Within DD-PBE0 on HSE06 geometries, a La atom occupying a Zr lattice site neighboring a N atom occupying an O lattice site in monoclinic O2Zr [P2_1/c] (charge -1, spin 1/2, on the O site with 4 Zr at a mean 2.21 Å, about C1 symmetry, nucleus: Zr with 6 O at 2.06 to 2.26 Å and 1 N at 2.28 Å, 2.28 Å from the atom with the most spin) (remark: this charge is never the stable one) is found to have an e²qQ/h (⁹¹Zr) of -17.7 MHz and an integrated spin magnetization in the atom's Voronoi volume of -0.005 electrons.
Within r²SCAN on HSE06 geometries, a W atom occupying a Hf lattice site neighboring a Hf monovacancy in ordered Hf0.5Zr0.5O2 [Pc] (polar orthorhombic phase, Hf and Zr in alternate (001) planes, charge -1, spin 1/2, about C1 symmetry, nucleus: Zr with 7 O at 2.03 to 2.30 Å, 4.17 Å from the atom with the most spin) (remark: this charge is never the stable one) is found to have an e²qQ/h (⁹¹Zr) of 22.3 MHz and an integrated spin magnetization in the atom's Voronoi volume of 0.007 electrons.
Within DD-PBE0 on HSE06 geometries, a vacancy of Si in ZrSiO4 [I41/amd] (charge 0, spin 1, about C1 symmetry, nucleus: Zr with 8 O at 2.03 to 2.46 Å, 3.39 Å from the atom with the most spin) (remark: a lower, rearranged state exists; the state is in doubt) is found to have an e²qQ/h (⁹¹Zr) of -46.1 MHz and an integrated spin magnetization in the atom's Voronoi volume of 0.007 electrons.